Relaxed structures from a DFT study of these cases:
- an inhibitor layer of butanethiol (bound by BuSH + OH* → C4H9S* + H2O) on GaN(0001), with OH on three in four of the top Ga atoms and H2O on the rest
- a full inhibitor layer of butanethiol (bound by BuSH + OH* → C4H9S* + H2O) on GaN(0001), with OH on three in four of the top Ga atoms and H2O on the rest

They can include metastable forms and reference structures, such as a clean host or a free molecule. Learned potentials proposed many of the starting structures, and made any amorphous part.

A slab (Ga48H24N48O12), relaxed in r2SCAN+rVV10 with the first 57 atoms held:
132
Lattice="11.0056 0 0 -5.5028 9.5311 0 0 0 32.5" pbc="T T F"
H 1.828 0.011 6
H -0.904 1.588 6.001
H 1.827 3.166 6.001
H 7.331 3.188 6
H 4.599 4.765 6.001
H 7.33 6.343 6
H 1.828 6.365 6.001
H -0.904 7.942 6.001
H 1.828 9.52 6.001
N 7.339 0.003 7.021
N 4.586 1.588 6.954
N 10.085 1.588 7.021
N 1.836 3.18 7.021
N 7.339 3.174 7.02
N -0.917 4.766 6.954
N 4.582 4.765 7.021
N -3.667 6.357 7.02
N 1.836 6.351 7.021
N -0.921 7.942 7.021
N 4.586 7.943 6.954
N -3.667 9.528 7.02
Ga 3.708 0.068 7.604
Ga 0.917 1.588 7.64
Ga 6.341 1.589 7.604
Ga 3.708 3.109 7.604
Ga -1.795 3.245 7.604
Ga 0.839 4.766 7.604
Ga 6.42 4.765 7.64
Ga -1.795 6.286 7.604
Ga 3.708 6.422 7.604
Ga 0.917 7.943 7.641
Ga 6.342 7.943 7.604
Ga 3.708 9.463 7.604
N 3.668 0 9.56
N 9.171 0 9.56
N 0.917 1.589 9.56
N 6.42 1.589 9.56
N -1.834 3.177 9.56
N 3.668 3.177 9.56
N 0.917 4.766 9.56
N 6.42 4.766 9.56
N -1.834 6.354 9.56
N 3.668 6.354 9.56
N -4.586 7.943 9.56
N 0.917 7.943 9.56
Ga 1.834 0 10.198
Ga 7.337 0 10.198
Ga -0.917 1.589 10.198
Ga 4.586 1.589 10.198
Ga 1.834 3.177 10.198
Ga 7.337 3.177 10.198
Ga -0.917 4.766 10.198
Ga 4.586 4.766 10.198
Ga -3.669 6.354 10.198
Ga 1.834 6.354 10.198
Ga -0.917 7.943 10.198
Ga 4.586 7.943 10.198
N 7.331 0.002 12.145
N -0.917 1.602 12.132
N 4.588 1.586 12.145
N 1.836 3.167 12.134
N -0.917 4.773 12.137
N 4.594 4.772 12.148
N 7.339 6.337 12.142
N 1.836 6.355 12.145
N -0.913 7.947 12.138
N 4.582 7.95 12.143
N -3.67 9.52 12.129
N 7.328 3.175 12.154
Ga 9.169 0.02 12.775
Ga 0.916 1.571 12.771
Ga 6.415 1.586 12.82
Ga -1.838 3.191 12.792
Ga 3.675 3.176 12.775
Ga 0.915 4.756 12.765
Ga 6.422 4.76 12.827
Ga -1.83 6.362 12.795
Ga 3.673 6.36 12.784
Ga 0.914 7.945 12.793
Ga 6.424 7.927 12.775
Ga -1.84 9.53 12.791
N 9.179 0.043 14.712
N 0.923 1.56 14.699
N -1.835 3.211 14.727
N 3.669 3.184 14.714
N 0.932 4.744 14.711
N -1.823 6.371 14.732
N 0.921 7.933 14.739
N 6.417 7.909 14.709
N -1.853 9.524 14.724
N 6.403 1.571 14.785
N 6.412 4.752 14.79
N 3.673 6.38 14.75
Ga 1.837 3.147 15.276
Ga 1.83 6.346 15.298
Ga 4.596 7.981 15.286
Ga -0.904 1.632 15.363
Ga 4.549 1.581 15.384
Ga 7.348 3.158 15.428
Ga -0.906 4.786 15.376
Ga 4.57 4.767 15.389
Ga -3.65 6.341 15.397
Ga -0.918 7.954 15.398
Ga -3.682 9.504 15.376
Ga 1.852 9.518 15.389
O 4.208 1.735 17.197
O -0.624 1.82 17.175
O 1.763 2.881 17.201
O 7.582 3.154 17.239
O 4.212 4.864 17.2
O -0.53 4.985 17.169
O 1.882 6.066 17.217
O -3.389 6.478 17.212
O -0.736 8.273 17.198
O 4.589 8.278 17.204
O 2.153 9.342 17.199
O -3.989 9.361 17.193
H 2.541 2.297 17.427
H 0.871 2.417 17.387
H 2.708 5.513 17.416
H 3.73 8.754 17.424
H 5.398 8.849 17.4
H 9.65 2.336 17.549
H 1.029 5.591 17.452
H -3.61 8.512 17.482
H 4.307 0.854 17.594
H 4.37 4.015 17.637
H 1.413 8.873 17.613
H 7.133 2.412 17.66
H -1.328 5.173 17.679
H 7.002 5.931 17.714
H -1.257 7.653 17.72

A slab (C8Ga48H40N48O10S2), relaxed in r2SCAN+rVV10 with the first 57 atoms held:
156
Lattice="11.0056 0 0 -5.5028 9.5311 0 0 0 32.5" pbc="T T F"
H 1.828 0.011 6
H -0.904 1.588 6.001
H 1.827 3.166 6.001
H 7.331 3.188 6
H 4.599 4.765 6.001
H 7.33 6.343 6
H 1.828 6.365 6.001
H -0.904 7.942 6.001
H 1.828 9.52 6.001
N 7.339 0.003 7.021
N 4.586 1.588 6.954
N 10.085 1.588 7.021
N 1.836 3.18 7.021
N 7.339 3.174 7.02
N -0.917 4.766 6.954
N 4.582 4.765 7.021
N -3.667 6.357 7.02
N 1.836 6.351 7.021
N -0.921 7.942 7.021
N 4.586 7.943 6.954
N -3.667 9.528 7.02
Ga 3.708 0.068 7.604
Ga 0.917 1.588 7.64
Ga 6.341 1.589 7.604
Ga 3.708 3.109 7.604
Ga -1.795 3.245 7.604
Ga 0.839 4.766 7.604
Ga 6.42 4.765 7.64
Ga -1.795 6.286 7.604
Ga 3.708 6.422 7.604
Ga 0.917 7.943 7.641
Ga 6.342 7.943 7.604
Ga 3.708 9.463 7.604
N 3.668 0 9.56
N 9.171 0 9.56
N 0.917 1.589 9.56
N 6.42 1.589 9.56
N -1.834 3.177 9.56
N 3.668 3.177 9.56
N 0.917 4.766 9.56
N 6.42 4.766 9.56
N -1.834 6.354 9.56
N 3.668 6.354 9.56
N -4.586 7.943 9.56
N 0.917 7.943 9.56
Ga 1.834 0 10.198
Ga 7.337 0 10.198
Ga -0.917 1.589 10.198
Ga 4.586 1.589 10.198
Ga 1.834 3.177 10.198
Ga 7.337 3.177 10.198
Ga -0.917 4.766 10.198
Ga 4.586 4.766 10.198
Ga -3.669 6.354 10.198
Ga 1.834 6.354 10.198
Ga -0.917 7.943 10.198
Ga 4.586 7.943 10.198
N 7.331 0.005 12.144
N -0.922 1.609 12.13
N 4.594 1.583 12.146
N 1.837 3.169 12.125
N -0.924 4.772 12.144
N 4.599 4.772 12.15
N 7.342 6.334 12.148
N 1.839 6.354 12.137
N -0.916 7.941 12.137
N 4.587 7.949 12.143
N -3.671 9.52 12.127
N 7.324 3.175 12.162
Ga 9.173 0.022 12.767
Ga 0.914 1.576 12.759
Ga 6.418 1.586 12.832
Ga 3.674 3.176 12.764
Ga 9.159 3.192 12.81
Ga 0.914 4.757 12.757
Ga 6.426 4.76 12.844
Ga -1.832 6.362 12.811
Ga 3.675 6.359 12.781
Ga -4.575 7.925 12.778
Ga 0.916 7.943 12.777
Ga -1.839 9.528 12.784
N 9.189 0.045 14.699
N 0.919 1.572 14.676
N 3.665 3.18 14.693
N 0.933 4.748 14.692
N 3.676 6.381 14.747
N 0.926 7.928 14.71
N 6.431 7.908 14.716
N -1.854 9.519 14.715
N 6.404 1.558 14.816
N 9.151 3.209 14.756
N 6.413 4.753 14.818
N -1.823 6.374 14.762
Ga 1.833 3.154 15.27
Ga 1.831 6.348 15.296
Ga 4.604 7.982 15.27
Ga -0.898 1.628 15.363
Ga 4.534 1.579 15.371
Ga -0.894 4.781 15.377
Ga 4.558 4.76 15.381
Ga -0.897 7.969 15.392
Ga -3.684 9.525 15.36
Ga 1.868 9.492 15.377
Ga 7.326 3.141 15.505
Ga -3.654 6.347 15.454
O 2.248 9.106 17.146
O -0.589 1.762 17.175
O 4.11 1.774 17.161
O 1.71 2.906 17.184
O 4.106 4.784 17.174
O -0.448 4.93 17.163
O 1.837 6.053 17.204
O -0.553 8.35 17.165
O 4.651 8.268 17.18
O -3.985 9.524 17.177
H 0.81 2.42 17.347
H 2.473 2.3 17.4
H 2.641 5.466 17.387
H 0.956 5.56 17.386
H 3.734 8.673 17.384
H 5.409 8.908 17.362
H 1.504 8.618 17.533
H -3.535 8.736 17.536
H 4.272 0.927 17.601
H 9.675 2.253 17.581
H 4.24 3.908 17.565
S 7.639 3.22 17.745
H -1.204 5.195 17.709
S -3.163 6.559 17.678
H -1.16 7.895 17.764
H 6.429 1.149 18.113
H 5.526 6.212 18.215
C 6.697 1.999 18.732
C 6.437 6.232 18.802
H 5.784 2.487 19.076
H 6.604 5.223 19.188
H 3.717 6.307 19.435
H 8.469 1.099 19.534
H 6.224 8.254 19.519
H 3.665 8.018 19.834
C 7.545 1.551 19.909
C 6.362 7.248 19.928
C 3.834 7.022 20.25
H 1.111 9.168 20.21
H 7.839 2.423 20.505
H -3.695 7.257 20.476
C 6.8 0.551 20.787
C 5.215 6.928 20.89
H 5.815 0.958 21.045
H 3.047 6.829 20.98
H 5.362 5.923 21.303
H 5.271 7.616 21.739
H 3.055 9.361 21.831
C 7.563 0.217 22.061
H 7.691 1.105 22.684
H 1.541 8.996 22.656
